Computed values

[HSE06] orthorhombic molybdenum diarsenide (110) surface (Cmc21), 9.3 Å film: N(E) within ~0.2 eV of E_F = 0.362 states/eV per atom
[HSE06] tetragonal Sr2H2BrI (P4mm), bromine-site sulfur, 1 in 4: calculated largest spacing between adjacent energy levels near the Fermi level = 2.763 eV, calculated HOMO-LUMO gap = 1.243 eV, total spin moment per cell = 1 μ_B, maximum local spin moment = 0.734 μ_B
[vdW-DF3-opt1] trigonal LiBa3Ru2O9 (P-3m1), neutral lithium interstitial, 30-atom cell: N(E) within ~0.4 eV of E_F = 0.577 states/eV per atom
[WC] AgCl (R3m), (11-20) surface, 4.2 Å film: calculated min. direct gap = 2.255 eV [experiment: bulk AgCl (Fm-3m): smallest direct gap = 5.15 eV]
[PBEsol] cubic Hf3Zn3N (Fd-3m), zinc-site gallium (12-fold site), 1 in 12: substitutional energy = -0.37 eV
[rVV10] triclinic AsNbO4 (P-1), neutral antisite niobium on the arsenic sublattice, 36-atom cell: total spin moment per cell = 2 μ_B, maximum local spin moment = 0.470 μ_B
[HSE06] orthorhombic red lead (Pbam), lead-site copper (site 2 of 2), 1 in 12: substitutional energy = 1.15 eV
[r2SCAN] tetragonal RuPt5 (110) surface (P4/mmm), 7.7 Å film: vacuum work function = 5.58 eV